Computed values

Crystal  System  Theory  Remark  Result
β-Mo2N(001) surface reaction H2O(ad) + Cl(ad) → HCl(ad) + OH(ad) (Mo/N termination)  -  harmonic transition-state theory on rev-vdW-DF2  this method missed its lab check on barriers  log10(k_rev/s⁻¹) at 300 °C, per site at unit coverages 12.7
one Ti atom on free-standing graphene with a single C vacancy  where it lands  r²SCAN+rVV10  -  atoms-in-molecules (AIM) charge on Ti 1.56 e; m_Hirshfeld(Ti) 0.00 μB; total magnetic moment 0 μB; shortest titanium–carbon distance 1.92 Å